{"compound": "BPSG dielectric containing three boron and two phosphorus atoms per 14 silicon atoms (represented by Si28B6P4O75)", "system": "reaction B-O + CH3OH → B-OCH3 + H-O of one molecule with one B-O bond, at one 1.36 Å bond picked as typical, with the attacked B bonded to 3 O, and the leaving O to 1 B and 1 Si at an angle of 139° to the bond, with the molecule beside it, before it reacts", "method": "r²SCAN+rVV10", "remark": "the glass is a bond-switching model; other bonds change too", "Bader charge of the attacked B [e]": 2.43, "Bader charge of the leaving O [e]": -1.62, "Bader charge of the molecule's O [e]": -1.27, "Bader charge of the transferred H [e]": 0.67}